Calculated properties

- Ca5 Sr1 (No. 12): GGA-PBE a-axis lattice constant 6.846 angstrom, b 11.93 angstrom, cell length c 6.838 angstrom, calculated density 1.808 g/cm3, nearest-neighbor distance averaged over all atoms 3.931 angstrom, angle between the a and c axes of the conventional cell 108.7 °
- (110) chalcopyrite magnesium silicon nitride surface, 4.9 Å thick layer: MACE-MPA-0 (machine-learned potential) surface energy 2.20 J m-2
- Hf3Zr (Pmm2), Nb substituting for Zr, 12.5% Nb: GGA-PBEsol electronic density of states near the Fermi level (within about 0.4 eV) 0.982 states/eV per atom
- HfZrO4 (Pmmn): GGA-PBEsol (remark: doubtful: it includes the strain energy of another functional's geometry) ΔE_f -3.64 eV atom⁻¹
- Se1 Te3 W2 (No. 156), neutral W vacancy (next to 3 Se and 3 Te), 24 atoms per supercell, pure elements as reference: rev-vdW-DF2 formation energy 2.97 eV
- C3 Ta1 W2 (No. 187), neutral antisite Ta on the W sublattice, 24-atom host supercell: GGA-PBE electronic density of states near the Fermi level (within about 0.4 eV) 0.434 states/eV per atom
- Sc2Ge2Te5 (P-3m1), Hf substituting for Sc, 1 in 8: PET-OMat-S (machine-learned potential) (remark: doubtful: it includes the strain energy of another functional's geometry) substitution energy E_sub 1.26 eV
- As2 Ga1 In1 (No. 6), neutral As self-interstitial, 32 atoms per supercell, pure elements as reference: DFT-LDA (remark: doubtful: it includes the strain energy of another functional's geometry) formation energy 2.09 eV
- zinc-blende ZnS, neutral S self-interstitial, 32-atom host supercell: DFT-LDA computed widest DOS gap near the Fermi level E_F 1.791 eV, computed HOMO-LUMO gap 1.791 eV [measured: undoped ZnS (β, F-43m): band gap = 3.66 eV]
- (11-20) C3 Ge5 Si2 surface (No. 160), 3.5 Å thick layer: PET-OMat-S (machine-learned potential) surface energy 0.51 J m-2
- Ag1 Al2 Co1, (110) surface slab, ≈8-Å-thick layer with the outermost Al substituted by Sn, indices in the ordered crystal's lattice basis: GGA-PBE workfunction 4.17 eV
- Hf3SnO8 (P-43m), neutral Cu interstitial, 24-atom cell, from the pure elements: GGA-PBE (remark: doubtful) formation energy 4.90 eV